| crystal | symmetry | case | method | energy relative to the Cm order with 44% unlike pairs [meV/atom] |
|---|---|---|---|---|
| In4Se5S3 | Cm, No. 8 | Cm order with 33% unlike pairs | rVV10 | -0.540 |